| crystal | case | functional | remark | result |
|---|---|---|---|---|
| otherwise H-covered Si(001)-2×1 | reaction SbH3(g) → SbH2* + H* (dissociative adsorption) at the two atoms of one dimer (bare Si and bare Si), 2.36 nm² cell | transition-state theory on HSE06-D3(BJ)//r²SCAN+rVV10 with a CCSD(T) cluster correction | r2SCAN+rVV10 missed its lab check on barriers | log10[k(800 °C)/s⁻¹], starting from the adsorbed state 10.7; log10[k(1000 °C)/s⁻¹], starting from the adsorbed state 11.1 |
| amorphous SiO₂ with 4.1 OH/nm² | reaction O-H* + SiH3(NiPr2) → O-SiH3* + HNiPr2 (first ligand exchange), 1.45 nm² simulation cell | transition-state theory on ωB97M-V//r²SCAN+rVV10 | r2SCAN+rVV10 missed its lab check on barriers; one patch of a glass that a learned potential made; the products lie above the transition state; the reference surface relaxed to a lower form | log10[k(100 °C)/s⁻¹], starting from the adsorbed state 8.8; log10[k(200 °C)/s⁻¹], starting from the adsorbed state 9.5; log10[k(300 °C)/s⁻¹], starting from the adsorbed state 10.0; log10[k(400 °C)/s⁻¹], starting from the adsorbed state 10.3 |
| clean Si(001)-(2×1) surface | reaction Si3H8(g) → SiH(SiH3)2* + H* (dissociative adsorption; SiH(SiH3)2 goes to the Ge atom and H to the Si atom) at neighbouring atoms of two dimers in one row (bare Si and bare Ge), 2.36 nm² simulation cell | transition-state theory on HSE06-D3(BJ)//r²SCAN+rVV10 | r2SCAN+rVV10 missed its lab check on barriers; a state with two lone dangling bonds may have a lower, spin-polarized form | log10[k(800 °C)/s⁻¹], starting from the adsorbed state 9.9; log10[k(1000 °C)/s⁻¹], starting from the adsorbed state 10.3 |